Ni12Si7Ti2 (P-3, trigonal) by MACE-MPA-0 (machine-learned potential) (remark: without LO-TO splitting) → highest phonon wavenumber at q = 0 (without LO–TO splitting) 384 cm^-1
Al12CuNi (R-3, rhombohedral), -0.5% uniaxial strain along [11-20] by PBEsol → atomic volume 15.1 Å³/atom
CoMn5Zn4 (P4/mmm, tetragonal) by HSE06 → formation enthalpy -0.12 eV per atom
BPt6Ti2 (Fm-3m, cubic) by WC → electronic DOS in a window of about ±0.2 eV centered on the Fermi energy 1.458 states/eV per atom, spin polarisation near the Fermi level 43.07 %, maximum local spin moment 0.644 Bohr magnetons